According to transition-state theory on r2SCAN+rVV10, the reaction N-H* + Ir(MeCp)(chd) → N-Ir(chd)* + MeCpH (Ir(MeCp)(chd) = (1,3-cyclohexadiene)(methylcyclopentadienyl)iridium) on a-Si3N4 slab terminated by NH2 (4.3 nm⁻²) and NH (4.3 nm⁻²) (A = 1.16 nm², P = 10 Pa) (remark: this method missed its lab check on sticking probabilities; a higher saddle may lie on the way; its edge-sharing tetrahedra may be unusually reactive; one patch of a glass that a learned potential made; the slab has a lower form) has a Arrhenius activation energy of the reaction from the adsorbed state (250 °C) of 1.73 eV, a log10 of the prefactor of the reaction from the adsorbed state in s⁻¹ (250 °C) of 12.0, a log10 of the rate constant of the reaction from the adsorbed state in s⁻¹ (250 °C) of -4.7 and a log10 of the reaction probability per collision (250 °C) of -14.8. According to transition-state theory on HSE06-D3(BJ)//r2SCAN+rVV10, the reaction O-H* + Ru(EtCp)2 → O-Ru(EtCp)* + EtCpH (Ru(EtCp)2 = bis(ethylcyclopentadienyl)ruthenium) at a full inhibitor layer of (dimethylamino)trimethylsilane (bound by SiMe3(NMe2) + H* → SiC3H9* + C2H7N; 2.8 per nm²), less one molecule per cell, on OH-terminated wurtzite ZnO(0001) with a bridging hydroxyl density of 5.6 nm⁻² (A = 1.44 nm², P = 10 Pa) (remark: not checked against measurements; an unconfirmed saddle; the polar slab has an unscreened field; with estimated vibrations) has a Arrhenius activation energy of the reaction from the adsorbed state (250 °C) of 2.60 eV, a log10 of the rate constant of the reaction from the adsorbed state in s⁻¹ (250 °C) of -12.1, a log10 of the reverse rate constant in s⁻¹ (250 °C) of 10.1 and a log10 of the reaction probability per collision (250 °C) of -21.0. At the transition-state theory on optB88-vdW//r2SCAN+rVV10 level, the reaction Ru(tmm)(CO)3 → Ru(tmm)(CO)2* + CO* (Ru(tmm)(CO)3 = tricarbonyl(trimethylenemethane)ruthenium) at a full inhibitor layer of dichlorodimethylsilane (bound by SiMe2Cl2 → SiC2H6Cl* + Cl*; 1.7 per nm²), less one molecule per cell, on TiN (100), bare (A = 1.78 nm², P = 10 Pa) (remark: not checked against measurements; from a constrained structure, not a true saddle; its electronic state is in doubt; with estimated vibrations) shows a Arrhenius activation energy of the reaction from the adsorbed state (250 °C) of 1.04 eV, a log10 of the rate constant of the reaction from the adsorbed state in s⁻¹ (250 °C) of 3.1 and a log10 of the forward rate per site in s⁻¹, ignoring the reverse reaction (250 °C) of -0.8. According to transition-state theory on rev-vdW-DF2//r2SCAN+rVV10, the reaction Ru(EtCp)2 → C14H17Ru* + H* (by C-H scission; Ru(EtCp)2 = bis(ethylcyclopentadienyl)ruthenium) at a full inhibitor layer of chlorotrimethylsilane (bound by SiMe3Cl → SiC3H8Cl* + ½ H2; 2.5 per nm²), less one molecule per cell, on bare Ru(0001) slab (A = 1.57 nm², P = 10 Pa) (remark: not checked against measurements; the inhibitors move aside, over an unknown barrier; with estimated vibrations) has a Arrhenius activation energy of the reaction from the adsorbed state (250 °C) of 0.31 eV, a log10 of the rate constant of the reaction from the adsorbed state in s⁻¹ (250 °C) of 10.1, a log10 of the reverse rate constant in s⁻¹ (250 °C) of 7.8 and a log10 of the reaction probability per collision (250 °C) of -3.1. At the transition-state theory on HSE06-D3(BJ)//r2SCAN+rVV10 level, the reaction AlH3(NMe3) → AlH3* + NMe3 (AlH3(NMe3) = trihydrido(trimethylamine)aluminium) at a full inhibitor layer of (dimethylamino)trimethylsilane (bound by SiMe3(NMe2) + H* → SiC3H9* + C2H7N; 2.8 per nm²), less one molecule per cell, on amorphous SiO2 with 4.1 OH per nm² (1.45 nm² cell, gas at 10 Pa) (remark: not checked against measurements; from a constrained structure, not a true saddle; one patch of a glass that a learned potential made; the products lie above the transition state; the slab has a lower form; with estimated vibrations) shows a Arrhenius activation energy of the reaction from the adsorbed state (250 °C) of 0.49 eV, a log10 of the rate constant of the reaction from the adsorbed state in s⁻¹ (250 °C) of 8.0 and a log10 of the reaction probability per collision (250 °C) of -4.5. According to transition-state theory on r2SCAN+rVV10, the reaction [C7H5O2]* + HfCl4 → Cl* + [C7H5O2]HfCl3* at a full inhibitor layer of benzoic acid (bound by PhCOOH → C7H5O2* + ½ H2; 5.4 per nm²), less one molecule per cell, on bare Cu(111) slab (A = 1.48 nm², P = 10 Pa) (remark: not checked against measurements; from a constrained structure, not a true saddle; the top may be a constrained point on the way into the layer; with estimated vibrations) has a Arrhenius activation energy of the reaction from the adsorbed state (250 °C) of 1.01 eV, a log10 of the prefactor of the reaction from the adsorbed state in s⁻¹ (250 °C) of 13.1, a log10 of the rate constant of the reaction from the adsorbed state in s⁻¹ (250 °C) of 3.4, a log10 of the reverse rate constant in s⁻¹ (250 °C) of -6.6 and a log10 of the reaction probability per collision (250 °C) of -10.6. According to transition-state theory on rev-vdW-DF2//r2SCAN+rVV10, the reaction [C6H6O3P]* + HfCl4 → Cl* + [C6H6O3P]HfCl3* at a full inhibitor layer of phenylphosphonic acid (bound by PhPO3H2 + OH* → PC6H5O3* + H* + H2O; 3.3 per nm²) on amorphous HfO2 surface with an OH density of 6.7 nm⁻² (A = 1.19 nm², P = 10 Pa) (remark: not checked against measurements; from a constrained structure, not a true saddle; one patch of a glass that a learned potential made; the top may be a constrained point on the way into the layer; the top of the way in, as none of the reaction's own was located; with estimated vibrations) has a Arrhenius activation energy of the reaction from the adsorbed state (250 °C) of 0.58 eV, a log10 of the rate constant of the reaction from the adsorbed state in s⁻¹ (250 °C) of 7.8 and a log10 of the forward rate per site in s⁻¹, ignoring the reverse reaction (250 °C) of 1.3. At the transition-state theory on optB88-vdW//r2SCAN+rVV10 level, the reaction Ru(CO)3(tmm·H)* + H2 → RuH(CO)3* + tmm·H2 on amorphous MoO3 with 4.1 OH per nm² (a model of molybdenum's native oxide), carrying the product of O-H* + Ru(tmm)(CO)3 → O-Ru(CO)3(tmm·H)* (A = 1.46 nm², P = 10 Pa) (remark: not checked against measurements; one patch of a glass that a learned potential made) shows a Arrhenius activation energy of the reaction from the adsorbed state (250 °C) of 1.35 eV, a log10 of the rate constant of the reaction from the adsorbed state in s⁻¹ (250 °C) of -2.7, a log10 of the reverse rate constant in s⁻¹ (250 °C) of -1.2, a Arrhenius activation energy of desorption of the gaseous product (250 °C) of 0.73 eV, a log10 of the rate constant of desorption of the gaseous product in s⁻¹ (250 °C) of 10.1 and a log10 of the reaction probability per collision (250 °C) of -14.0.